DFT results

formula	symmetry	case	method	remark	result
C₄Si₃Ti	P3m1	under uniaxial strain of -1.5% in the [112̄0] direction	GFN1-xTB (tight binding)	-	volume 11.2 Å3/atom
CoGeNiSi	Pmn2₁	under uniaxial strain of +2.4% in the [010] direction	LDA	-	lattice parameter a 3.125 angstrom; b 5.334 angstrom; c lattice constant 5.753 angstrom; density ρ 7.562 g/cm³; mean nearest-neighbor separation 2.270 angstrom; minimum distance from Ge to its nearest neighbors 2.312 angstrom
beta-N₄Si₃	-	under uniaxial strain of +1.5% in the [0001] direction	PBEsol	-	average lateral strain -0.283 %
Cd₂Pb₆S₃Se₅	Pm	-	LDA	doubtful: it includes the strain energy of another functional's geometry	E_f -0.51 eV atom⁻¹
Ga₅InSeTe₅	-	2D sheet, under an in-plane biaxial strain of +0.75%	PBEsol	-	elastic strain energy 0.768 meV per atom; mean in-plane 2D stress (positive = tensile) 0.391 N/m
Al₄As₃P	Pmm2	biaxial ε∥ = +1%, (001) plane	PET-MAD-S 1.6 (machine-learned potential)	-	elastic strain energy 1.502 meV per atom; average in-plane stress (tensile positive) 1.069 GPa
Co₂HfSi₂	I4/mmm	-	PBEsol	-	min. optical phonon freq. at Γ (imag. as negative) 142.9 cm^-1
Al₃As₃GaSb	R3m	-	r2SCAN	-	lattice parameter a 4.102 angstrom; c lattice constant 40.27 angstrom; density ρ 4.222 g/cm³; mean nearest-neighbor separation 2.480 angstrom